PBEsol predicts that polar orthorhombic (Pca21) HfO2 with Y on 6.25% of the cation sites and compensating vacancies on 1.56% of the O sites (clamped to the polar phase's (001) plane at +2% biaxial strain, in its own lowest orientation, one quasi-random Hf30Y2O63 cell) (remark: not checked against measurements) has a pseudocubic lattice parameter, shortest axis of 4.975 angstrom, a second-longest pseudocubic lattice parameter of 5.134 angstrom and a longest pseudocubic lattice constant of 5.346 angstrom.
LDA predicts that antipolar orthorhombic (Pbca) ZrO2 (clamped to the polar phase's (101) plane at -3% biaxial strain, in its own lowest orientation) (remark: not checked against measurements) has a pseudocubic lattice parameter, shortest axis of 4.866 angstrom, a second-longest pseudocubic lattice parameter of 5.011 angstrom and a longest pseudocubic lattice constant of 5.207 angstrom.
r²SCAN+rVV10 gives Sr-doped, O-deficient tetragonal Hf0.5Zr0.5O2 (P42/nmc) with Sr on 6.25% of cation sites and compensating vacancies on 3.12% of O sites (clamped to the polar phase's (001) plane at +2% biaxial strain, in its own lowest orientation, one quasi-random Hf15Zr15Sr2O62 cell) (remark: not checked against measurements; the tetragonal cell is distorted, and is tetragonal only on average) a pseudocubic lattice parameter, shortest axis of 5.053 angstrom, a second-longest pseudocubic lattice parameter of 5.146 angstrom and a longest pseudocubic lattice constant of 5.380 angstrom.
r2SCAN gives antipolar Pbca-Hf0.5Zr0.5O2 with 6.25% of the host cations replaced by scandium and 6.25% by phosphorus (stress-free, one quasi-random Hf14Zr14Sc2P2O64 cell) (remark: not checked against measurements) a pseudocubic lattice parameter, shortest axis of 5.051 angstrom, a second-longest pseudocubic lattice parameter of 5.097 angstrom and a longest pseudocubic lattice constant of 5.222 angstrom.
r2SCAN gives lanthanum and chlorine co-doped monoclinic ZrO2 (P21/c) with cation-site and anion-site dopant fractions of 6.25% and 3.12% respectively (stress-free, one quasi-random Zr30La2O62Cl2 cell) (remark: not checked against measurements) a pseudocubic lattice parameter, shortest axis of 5.195 angstrom, a second-longest pseudocubic lattice parameter of 5.323 angstrom and a longest pseudocubic lattice constant of 5.325 angstrom.
PBEsol gives Sn-alloyed polar Pca2₁ HfO2 with Sn on 6.25% of cation sites (clamped to the polar phase's (001) plane at -2% biaxial strain, in its own lowest orientation, one quasi-random Hf30Sn2O64 cell) (remark: not checked against measurements) a pseudocubic lattice parameter, shortest axis of 4.917 angstrom, a second-longest pseudocubic lattice parameter of 5.129 angstrom and a longest pseudocubic lattice constant of 5.252 angstrom.
PBEsol predicts that antipolar Pbca-HfO2 with 3.12% of the host cations replaced by calcium and 3.12% by molybdenum (stress-free, one quasi-random Hf30CaMoO64 cell) (remark: not checked against measurements) has a pseudocubic lattice parameter, shortest axis of 4.994 angstrom, a second-longest pseudocubic lattice parameter of 5.052 angstrom and a longest pseudocubic lattice constant of 5.219 angstrom.
r2SCAN predicts that t-phase HfO2 (space group P42/nmc) with 6.25 cation% Ba and 6.25 cation% W (stress-free, one quasi-random Hf28Ba2W2O64 cell) (remark: not checked against measurements; the tetragonal cell is distorted, and is tetragonal only on average) has a pseudocubic lattice parameter, shortest axis of 5.135 angstrom, a second-longest pseudocubic lattice parameter of 5.149 angstrom and a longest pseudocubic lattice constant of 5.226 angstrom.
LDA gives antipolar orthorhombic (Pbca) ZrO2 with N on 3.12% of the anion sites and F on 3.12% of the anion sites (stress-free, Zr32O60N2F2 cell) (remark: not checked against measurements) a pseudocubic lattice parameter, shortest axis of 4.998 angstrom, a second-longest pseudocubic lattice parameter of 5.049 angstrom and a longest pseudocubic lattice constant of 5.209 angstrom.
r2SCAN predicts that Hf0.75Zr0.25O2 (Pbcn, SG 60) with germanium at 6.25% of cation sites (stress-free, one quasi-random Hf23Zr7Ge2O64 cell) (remark: not checked against measurements) has a pseudocubic lattice parameter, shortest axis of 4.900 angstrom, a second-longest pseudocubic lattice parameter of 5.187 angstrom and a longest pseudocubic lattice constant of 5.690 angstrom.
r²SCAN+rVV10 predicts that polar orthorhombic (Pca21) HfO2 with Al on 12.5% of the cation sites and compensating vacancies on 3.12% of the O sites (clamped to the polar phase's (001) plane at 0% biaxial strain, in its own lowest orientation, one quasi-random Hf28Al4O62 cell) (remark: not checked against measurements) has a pseudocubic lattice parameter, shortest axis of 4.973 angstrom, a second-longest pseudocubic lattice parameter of 5.027 angstrom and a longest pseudocubic lattice constant of 5.248 angstrom.
PBEsol gives O-deficient, Nd-doped monoclinic HfO2 (P21/c), 6.25% of cation sites holding Nd and 1.56% of O sites empty for charge neutrality (clamped to the polar phase's (001) plane at 0% biaxial strain, in its own lowest orientation, one quasi-random Hf30Nd2O63 cell) (remark: not checked against measurements) a pseudocubic lattice parameter, shortest axis of 5.041 angstrom, a second-longest pseudocubic lattice parameter of 5.254 angstrom and a longest pseudocubic lattice constant of 5.280 angstrom.